Simulation summary

1. CaHfAs2 (R-3m), -0.5% biaxial strain in the (0001) plane: DFT-PBEsol strain perpendicular to the (0001) plane 0.431 %
2. ordered SnS₀.₇₅Se₁.₂₅ (Cm): DFT (LDA) formation energy -0.4 eV per atom
3. InBN₂ (Aem2): r2SCAN+rVV10 me* 0.47 mₑ
4. BaSrZrTiO₆ (Pmmm), -2.4% strain along the [010] axis, no transverse cell relaxation: DFT-PBE me* 0.60 mₑ
5. AgBiCl4, sheet, +4% uniaxial strain along a shortest lattice vector: PBE+D3 E_vac − E_CBM 4.8 eV
6. RuIrCuNi (P4mm): DFT-PBEsol crystallographic density Dx 13.91 g/cc, ⟨dNN⟩ 2.529 Å, a 2.667 Å, lattice parameter c 6.974 Å, mean Ni-site bond distance (CN = 8) 2.514 Å
7. ordered AlAs₀.₅Sb₀.₅ (R3m), under biaxial strain of +1.5% in the (0001) plane: GW (G0W0 from PBE) (remark: doubtful: the k-mesh, or the interpolation on it, may be too coarse) calculated lowest direct bandgap 1.021 eV
8. B₂NSb (R3m): PET-OMat-S (machine-learned potential) cell volume per atom 12 Å^3/atom
9. W₃CrB₈ (P3m1): SevenNet-l3i5 (machine-learned potential) shear modulus (VRH average) 123.9 GPa, Young's modulus (Voigt–Reuss–Hill average) 329.5 GPa, elastic modulus C11 488.6 GPa, elastic modulus C12 235.9 GPa, elastic modulus C13 230.7 GPa, elastic modulus C33 533.1 GPa
10. CdHgS2 (R3m): DFT-PBE wavenumber of the lowest-lying optical phonon at the Brillouin zone centre (negative if imaginary) 31.63 1/cm
11. MgZn5Se3Te3 (P3m1), +1.12% shear strain between [11-20] and [0001]: HSE06@PBE calculated lowest direct bandgap 1.549 eV
12. zinc-blende InAs (F-43m), -0.75% uniaxial strain along [111]: PET-OMat-S+D3(BJ) (machine-learned potential) elastic strain energy 0.452 meV atom⁻¹, uniaxial tensile stress (negative in compression) -0.659 GPa